PBEsol run on L12 Pd3Fe (Pm-3m, cubic) finished: density of electronic states g(E) within roughly 0.2 eV on either side of the Fermi level = 0.888 states/eV per atom, degree of spin polarisation around EF = -51.55 %, maximum atom-resolved spin moment = 3.324 μB [experimental value: ordered moment 2.73 μB (Cu3Au type, for Fe, 300 K, neutron diffraction and magnetization)]
r2SCAN+SOC run on ScHf2N3 (P-3m1) finished: density of electronic states g(E) within roughly 0.2 eV on either side of the Fermi level = 0.247 states/eV per atom